Computed values

Q: What does hybrid DFT (HSE06) give for Co3Zn (P-6m2)?
A: The computed band gap is 0.00 eV.